With BLYP, we obtain for Nb₅S₂(110) surface (I4/mmm, tetragonal) (4.7 Å film) a WF of 3.42 eV.
Calculations on AgCu₂(0001) surface (P3₁12, trigonal) (13.0 Å film) with DFT-PBEsol (remark: doubtful) yield a WF of 4.78 eV.
Calculations on CuSiZr(001) surface (Pnma, orthorhombic) (7.2 Å film) with DFT-PBEsol yield a WF of 3.49 eV.
With r2SCAN+SOC, we obtain for InY₂Zn(110) surface (Fm3̄m, cubic) (5.1 Å film) a WF of 3.51 eV.
Calculations on a (100) film of Au₅SrZn (about 11 Å thick) with DFT-HSE06 yield a WF of 4.42 eV.
Calculations on a (110) film of LiNi₂Si (about 10 Å thick, with Cu for the outermost Li) with rMS-RPBEl yield a WF of 4.86 eV.
With DFT (LDA), we obtain for As₂CoU(100) surface (P4/nmm, tetragonal) (7.8 Å film) a WF of 4.28 eV.
Calculations on Ag₂In₃La₃Rh(101̄0) surface (P6̄2m, hexagonal) (6.5 Å film) with DFT-r2SCAN yield a WF of 2.53 eV.
Calculations on As₂C₂HfTi₃(112̄0) surface (P3m1, trigonal) (4.8 Å film) with r2SCAN+SOC yield a WF of 4.04 eV.
With DFT-HSE06, we obtain for a (11-20) film of Cu₂LaSi₂Y (about 8 Å thick (on the ordered crystal's own axes), with Ag for the outermost Cu) a WF of 3.50 eV.
Calculations on a sheet of titanium diselenide (R3̄m, rhombohedral) (3 layers) with DFT-r2SCAN (remark: doubtful) yield a WF of 5.45 eV.
With DFT-r2SCAN, we obtain for AgMgSn(110) surface (I4/mmm, tetragonal) (9.0 Å film) a WF of 3.98 eV.